Calculated properties

With r2SCAN, we obtain for MnFeGa in P4/nmm, No. 129 a maximum local magnetic moment of 3.52 μB, a volume magnetization μ_0M of 1.72 T, an absolute spin polarisation at the Fermi level of 2 % and a FM stabilisation energy against the most favourable competing order of 6 meV per magnetic atom. Calculations on CuHgMn₂O₆ in P1, No. 1 with r2SCAN+U yield a maximum local magnetic moment of 2.64 μB, a volume magnetization μ_0M of 0.00 T and a FM stabilisation energy against the most favourable competing order of -30 meV per magnetic atom. With r2SCAN+U, we obtain for LiNiBO3 in P-6 (remark: the magnetic order is undecided) a maximum local magnetic moment of 1.67 μB, a volume magnetization μ_0M of 0.14 T and a FM stabilisation energy against the most favourable competing order of -5 meV per magnetic atom. With r2SCAN+U, we obtain for Ni-diopside (CaNiSi₂O₆) a maximum local magnetic moment of 1.73 μB, a volume magnetization μ_0M of 0.00 T and a FM stabilisation energy against the most favourable competing order of -2 meV per magnetic atom. With r2SCAN+U, we obtain for Sr₇Mn₇O₂₀ in P2/m, No. 10 a maximum local magnetic moment of 3.09 μB, a volume magnetization μ_0M of 0.00 T and a FM stabilisation energy against the most favourable competing order of -35 meV per magnetic atom. With r2SCAN, we obtain for Mn₂Fe₃Al₄ in I4/mmm, No. 139 a maximum local magnetic moment of 2.91 μB, a volume magnetization μ_0M of 0.00 T, an absolute spin polarisation at the Fermi level of 0.00 % and a FM stabilisation energy against the most favourable competing order of -92 meV per magnetic atom. With r2SCAN, we obtain for L21 Co₂MnAl a maximum local magnetic moment of 2.86 μB, a volume magnetization μ_0M of 1.06 T, an absolute spin polarisation at the Fermi level of 38 % and a FM stabilisation energy against the most favourable competing order of 42 meV per magnetic atom. Experiment gives Co2MnAl (Fm-3m) a saturation magnetisation of 0.988 T (bulk). Calculations on Fe4AlGe in P3m1 with r2SCAN yield a maximum local magnetic moment of 2.81 μB, a volume magnetization μ_0M of 1.50 T, an absolute spin polarisation at the Fermi level of 57 % and a FM stabilisation energy against the most favourable competing order of 29 meV per magnetic atom. With r2SCAN+rVV10, we obtain for Pr₃RuCl₃ in Pnma, No. 62 (remark: 4f moments left out; the magnetic order is undecided) a maximum local magnetic moment of 0.14 μB, a volume magnetization μ_0M of 0.03 T and an absolute spin polarisation at the Fermi level of 23 %. Calculations on NiAs-type MnSb in P63/mmc with r2SCAN yield a maximum local magnetic moment of 3.88 μB, a volume magnetization μ_0M of 1.00 T, an absolute spin polarisation at the Fermi level of 4 % and a FM stabilisation energy against the most favourable competing order of 80 meV per magnetic atom. Experimentally, MnSb (P63/mmc) has an ordered moment of 3.3 μB (NiAs type, powder, for Mn, 293 K, magnetic form factor extrapolated to zero scattering vector, neutron diffraction) and a saturation magnetisation of 0.892 T (hexagonal). With r2SCAN, we obtain for NaFe₂Mo₂O₈(OH)·H₂O in Cm, No. 8 (remark: the magnetic order is undecided) a maximum local magnetic moment of 3.41 μB, a volume magnetization μ_0M of 0.00 T and a FM stabilisation energy against the most favourable competing order of -1 meV per magnetic atom. Calculations on Gd2RhIr in Fm-3m with r2SCAN yield a maximum local magnetic moment of 7.09 μB, a volume magnetization μ_0M of 1.97 T, an absolute spin polarisation at the Fermi level of 46 % and a FM stabilisation energy against the most favourable competing order of 21 meV per magnetic atom. Calculations on MgFe₂Mo₂O₈Cl₂ in C2/m, No. 12 with r2SCAN yield a maximum local magnetic moment of 3.31 μB, a volume magnetization μ_0M of 0.00 T and a FM stabilisation energy against the most favourable competing order of -34 meV per magnetic atom. Calculations on MnCo₅Ga₂ in I4/mmm, No. 139 with r2SCAN+rVV10 yield a maximum local magnetic moment of 3.23 μB, a volume magnetization μ_0M of 1.32 T, an absolute spin polarisation at the Fermi level of 43 % and a FM stabilisation energy against the most favourable competing order of 6 meV per magnetic atom. With r2SCAN, we obtain for Cr₅SiB₂ in I4/mcm, No. 140 a maximum local magnetic moment of 1.62 μB, a volume magnetization μ_0M of 0.00 T and an absolute spin polarisation at the Fermi level of 0.00 %. Calculations on BiIrO4 in C2/c with r2SCAN yield a maximum local magnetic moment of 0.53 μB, a volume magnetization μ_0M of 0.00 T, an absolute spin polarisation at the Fermi level of 0.00 % and a FM stabilisation energy against the most favourable competing order of -10 meV per magnetic atom. Calculations on ScTiO in Imma with r2SCAN (remark: the magnetic order is undecided) yield a maximum local magnetic moment of 0.09 μB, a volume magnetization μ_0M of 0.07 T, an absolute spin polarisation at the Fermi level of 1 % and a FM stabilisation energy against the most favourable competing order of 2 meV per magnetic atom. Calculations on wolframite-type MnMoO₄ in P2/c, No. 13 with r2SCAN+U yield a maximum local magnetic moment of 4.11 μB, a volume magnetization μ_0M of 0.00 T and a FM stabilisation energy against the most favourable competing order of -6 meV per magnetic atom. With r2SCAN, we obtain for Ce6HoO12 in R-3 (remark: 4f moments left out; the magnetic order is undecided) a maximum local magnetic moment of 0.48 μB, a volume magnetization μ_0M of 0.12 T and a FM stabilisation energy against the most favourable competing order of 4 meV per magnetic atom. With r2SCAN, we obtain for Rb₃Ag₂F₆ in C2/c, No. 15 (remark: the magnetic order is undecided) a maximum local magnetic moment of 0.56 μB, a volume magnetization μ_0M of 0.06 T and a FM stabilisation energy against the most favourable competing order of 0.0 meV per magnetic atom. Calculations on Nd₁₁Rh₄Cd₉ in Cmmm, No. 65 with r2SCAN (remark: 4f moments left out; the magnetic order is undecided) yield a maximum local magnetic moment of 0.14 μB, a volume magnetization μ_0M of 0.02 T, an absolute spin polarisation at the Fermi level of 3 % and a FM stabilisation energy against the most favourable competing order of -1 meV per magnetic atom. Calculations on La₅RhIn₂ in I4/mcm, No. 140 with r2SCAN+rVV10 yield a maximum local magnetic moment of 0.22 μB, a volume magnetization μ_0M of 0.06 T and an absolute spin polarisation at the Fermi level of 42 %. With r2SCAN+U+rVV10, we obtain for VB₂O₄ in P2₁/c, No. 14 a maximum local magnetic moment of 2.23 μB, a volume magnetization μ_0M of 0.00 T and a FM stabilisation energy against the most favourable competing order of -11 meV per magnetic atom. With r2SCAN, we obtain for Y₁₂Co₆Bi in Im3̄, No. 204 a maximum local magnetic moment of 0.95 μB, a volume magnetization μ_0M of 0.03 T, an absolute spin polarisation at the Fermi level of 61 % and a FM stabilisation energy against the most favourable competing order of 7 meV per magnetic atom.